Computed values

1. YSc2Ga2N5 (space group R3m, #160): DFT-PBE (remark: doubtful: it includes the strain energy of another functional's geometry) ΔEf -1.26 eV per atom